Calculated properties

Hf4CrN5 (I4/m) | r2SCAN | average volume per atom: 11.2 Å^3/atom